First-principles data

| Compound | Symmetry | Case | Method | Average distance from the dopant site to its 3 nearest neighbors [Å] |
|---|---|---|---|---|
| W5Al2C3 | R-3m | Re substituting for W (site 3 of 3), 1 in 20 | DFT (r2SCAN) | 2.124 |